diamond cubic Si [No. 227], arsenic–carbon complex (As(Si)–C(i)), charge 0, spin 1/2, about Cs symmetry, nucleus: Si with 4 Si at 2.32 to 2.36 Å, 3.32 Å from the atom with the most spin, mean of 2 alike by HSE06 (remark: sensitive to the k-mesh; the isotropic part lacks core polarization) -> Si-29 contact hyperfine constant -28.6 MHz, anisotropic part b of the silicon-29 hyperfine interaction (where A∥ = a + 2b) -4.61 MHz